| Compound | Symmetry | System | Theory | Remark | Result |
|---|---|---|---|---|---|
| hexagonal Co3Cu | P-6m2 | Ni-for-Co substitution (Ni_Co) (next to 12 Co), 3.7% Ni substitution | PBE | - | a 2.498 angstrom; c-axis lattice parameter 8.225 angstrom; avg. dopant–NN distance (12 neighbors) 2.479 angstrom; ΔV_atom/V_atom -0.220 % |
| wurtzite aluminum monophosphide | P63mc | (11-20) slab, 17.4 Å thick film | PBEsol+D3(BJ) | - | ionization potential (IP) 5.50 eV |
| monoclinic In5GaAs6 | Cm | - | TPSS | - | cell volume per atom 28.2 Å^3/atom |
| tetragonal TlAgAl2F8 | I4/mmm | - | PBEsol | - | hole conductivity effective mass (directional harmonic mean) 1.210 mₑ; largest normal-mode wavenumber at the simulation cell's Brillouin-zone center 684.6 1/cm |
| Li3N-type trisodium nitride | - | C-for-N substitution (C_N), 1-in-8 replacement | PBEsol | - | a 4.459 angstrom; c-axis lattice parameter 4.750 angstrom; avg. dopant–NN distance (8 neighbors) 2.579 angstrom; ΔV_atom/V_atom 2.003 % |
| In2Al3N5 | R-3m | neutral N vacancy (site 3 of 3), 40-atom cell, from the pure elements | SevenNet-0 (machine-learned potential) | - | ΔE_f 4.55 eV |
| Ru2B3 | P63/mmc | neutral B interstitial, 40-atom cell, Ru-rich | PBE | - | ΔE_f 2.34 eV |
| γ-tin difluoride | P41212 | (001) slab, 6.2 Å thick film | PBE | doubtful: it includes the strain energy of another functional's geometry | surface formation energy 0.33 J/m^2 |
| monoclinic niobium(IV) telluride | C2/m | neutral Nb vacancy (V_Nb) (site 1 of 2), 27-atom supercell, Nb-rich conditions | PET-OMAD-S (machine-learned potential) | - | ΔE_f 2.61 eV |
| Co9S8 | I4/mmm | Ni substituting for Co (6-fold site), 1 in 18 | LDA | doubtful: it includes the strain energy of another functional's geometry | ΔE_sub 0.55 eV |
| In2PSb | R3m | (11-20) surface, 8.8 Å film | PBEsol | - | ionization potential (IP) 4.86 eV |
| tetragonal Fe4Co3Ni | P4/mmm | - | SevenNet-l3i5 (machine-learned potential) | doubtful: it relaxed to a cell whose proportions differ from the given one's by over 8% | Voigt–Reuss–Hill shear modulus 69.78 GPa; E_VRH 185.8 GPa; elastic stiffness coefficient c11 220.2 GPa; elastic stiffness coefficient c12 136.6 GPa; elastic stiffness coefficient c13 182.8 GPa; elastic stiffness coefficient c33 262.5 GPa |